{"formula": "barium silver antimonide (BaAgSb)", "sg": "P63/mmc, No. 194", "xc": "hybrid DFT (HSE06)", "calculated bandgap energy [eV]": 0.5}
{"formula": "LiSc2Mg2Ti2C", "sg": "R-3m, No. 166", "xc": "DFT (r2SCAN)", "density [g/cm^3]": 2.75, "energy relative to competing phases [meV per atom]": 90, "E_coh [eV atom⁻¹]": 3.97, "D(EF) [per eV per atom]": 0.75}